Simulation summary

[r2SCAN+rVV10] PaPo2 in P4/nmm, NM calculation: mass density = 11.19 g/cc, cohesive energy = 4.31 eV per atom, electronic density of states at the Fermi level N(E_F) = 2.906 per eV per atom